Co₄GeP₃(001) [P2₁/m]
functional: r2SCAN meta-GGA
remark: on (001), next to Co, Ge and P
r2SCAN dissociative adsorption energy of H₂ (adjacent fragments): -0.33 eV

hafnium mercury carbide Hf₃Hg₂C₂ [R-3m], (0001)-oriented surface
functional: r2SCAN meta-GGA
remark: on (0001), next to Hf
r2SCAN dissociative adsorption energy of H₂ (adjacent fragments): -0.58 eV

IrN₃F₃(011) [P2₁2₁2₁]
functional: r2SCAN meta-GGA
remark: on (011), next to F and Ir
r2SCAN dissociative adsorption energy of H₂ (adjacent fragments): -0.76 eV

calcium zirconium oxide Ca₂ZrO₄ [Pbca], (001)-oriented surface
functional: r2SCAN meta-GGA
remark: on (001), next to Ca and O
r2SCAN dissociative adsorption energy of H₂ (adjacent fragments): -0.19 eV